## TiV$_4$W (F$\bar{4}$3m)
PET-OMat-S (machine-learned potential) results
cell volume per atom: 14.5 Å³ per atom

## Cu$_6$MgAl (Fm$\bar{3}$m)
EAM (force field) results
v$_L$ (polycrystal): 4.609 km s⁻¹
v$_t$ (polycrystal): 1.832 km s⁻¹
θ$_D$ from the mean sound velocity: 256.3 K

## ZnSc$_2$O (R3m)
PBEsol results
θ$_D$ from the mean sound velocity: 325.3 K

## VCo3Ga4 (P4/mmm)
r²SCAN results
lowest ω$_{opt}$(Γ) (< 0 if imaginary): 94.36 cm-1